We ran r²SCAN on the point defect Zn<sub>Cd</sub> in Ca<sub>2</sub>CdBi<sub>2</sub> [#36] (1 in every 6 substituted) and found that its a is 4.710 Å, its length of lattice vector b is 17.70 Å, its lattice constant c is 7.503 Å, its mean dopant–neighbour distance over the 4 closest atoms is 2.848 Å and its relative change in volume per atom is -0.796 %.
We ran r²SCAN on Y<sub>6</sub>In<sub>2</sub>C [#225] and found that its a is 9.811 Å, its crystal density is 5.451 g cm⁻³, its mean nearest-neighbour distance is 2.639 Å and its closest atom–atom distance is 2.402 Å.
We ran r²SCAN on Nb substituting for Mo in a sheet of MoTe2 (1 in 12) and found that its a is 3.570 Å, its thickness excluding van der Waals radii is 3.632 Å, its mean dopant–neighbour distance over the 6 closest atoms is 2.779 Å and its relative change in area per atom is 0.448 %.
We ran GGA-PBEsol on a (101)-oriented film of CaLa<sub>2</sub>O<sub>2</sub> (roughly 12 angstroms thick, using the ordered phase's crystallographic axes) and found that its a is 4.098 Å, its length of lattice vector b is 18.25 Å, its mean nearest-neighbour distance is 2.585 Å and its thickness excluding van der Waals radii is 10.28 Å.